monoclinic ordered Sn0.5Si0.5O2 (C2) was studied in DFT (PBE) (remark: doubtful), where its hole effective mass m_h* harmonically averaged over directions equals 6.556 m0.

SnSi2 (Imm2) was studied in DFT (PBE) (remark: doubtful: the gap is so narrow that the bands may be inverted), where its hole effective mass m_h* harmonically averaged over directions equals 0.124 m0.

Within DFT (PBE), trigonal Cu2ScAlO4 (P-3m1) (remark: doubtful) is found to have a hole effective mass m_h* harmonically averaged over directions of 1.167 m0.

KInS2 (R-3m) was studied in DFT (PBE), where its hole effective mass m_h* harmonically averaged over directions equals 0.723 m0.